compound, system, theory, remark, result
the reaction NH3* + I* → NH2* + HI* on Si-terminated tetragonal MoSi2(112), -, rev-vdW-DF2, not checked against measurements, reaction energy with each species adsorbed separately 1.20 eV
amorphous InGaZnO4 (a-InGaZnO4), "O vacancy (charge +1; the missing O was bonded to 1 In, 2 Ga and 1 Zn; nearest metals Ga at 1.8 Å, Zn at 2.1 Å, In at 2.3 Å, Ga at 2.3 Å and Ga at 3.4 Å)", DFT-r2SCAN, not checked against measurements; a learned potential made the glass; it may ionize in a larger cell; this form is never the stable one in HSE06, "square root of the second central moment of the full EPR spectrum due to In, Ga and H hyperfine interactions 84.9 mT; residual In, Ga and H hyperfine-induced ESR width without the dominant nucleus (SD of the full spectrum about its centre) 56.8 mT; spin-density participation ratio normalised to a cell of about 170 atoms 0.062"